Ba2Mg4InSi3 in P-4m2
functional: r2SCAN
absorption of a small sphere in water (400 to 700 nm): 11 μm²/μm³
absorption of a small sphere in water (700 to 1350 nm): 7.8 μm²/μm³